formula	case	method	remark	ΔG_TS2 relative to the free reactants (Al-O bond forming, T = 25 °C) [kJ mol⁻¹]
Al-N bond cleavage in Al(OH)₂(H₂O)-NHAl(OH)₂(H₂O) by (COOH)2(aq), with Al(OH)₂(H₂O)-NHAl(OH)₂(H₂O) as a model cluster for AlN	3 further explicit waters, etchant at 1 mol/L, a path on which the metal first binds the new group	LC-ωPBE-D3(BJ)/SMD//B3LYP-D4	this method missed its lab check; no saddle was found, so a constrained structure stands in for it; includes the metal's uptake of water; the metal may hold too few waters; forms with a further bridge, which can be much lower, were left out	-28.4